Measurements on undoped Mg3V2O8 (Cmce) find an optical gap of 3.85 eV (fundamental absorption boundary, optical absorption). We ran r²SCAN on a Te substitutional on Mg (Te_{Mg}) (site 2 of 2) in magnesium orthovanadate (Cmce) (1 in 6) (remark: doubtful) and found that its calculated widest gap in the density of states around EF is 1.128 eV.
We ran GGA-PBEsol on Suzuki-type Li6FeCl8 and found that its spin polarization around the Fermi energy is -100 % and its maximum spin magnetic moment on a single atom is 3.475 Bohr magnetons.
When CaZn4Al2 (I4/mmm) is calculated with r²SCAN, the atomic volume is 17.0 Å³ per atom.
We ran PET-OMat-S (machine-learned potential) on Nb2MoGe6(001) surface (C222) (20.1 Å film) and found that its specific surface energy is 1.30 J/m2.
When a neutral vacant Ag site (Va_{Ag}) in BaLa3Ag4 (P4/mmm) (32-atom cell) is calculated with r²SCAN, the mean outward displacement of first-shell atoms from the defect site is 0.006 Å and the greatest distance moved by any host atom is 0.202 Å.
We ran BEEF-vdW on a Se substitutional on N (Se_{N}) (site 1 of 3) in ScHf5N5 (P-1) (1 in 15) and found that its electronic DOS in a window of about ±0.4 eV centered on the Fermi energy is 0.348 states/eV per atom.
When MoReSe4 (Pmmn) is calculated with HISS, the calculated bandgap energy is 0.00 eV.
We ran HSE on NbPdSi(10-10) surface (P-62m) (14.8 Å film) and found that its calculated bandgap energy is 0.00 eV.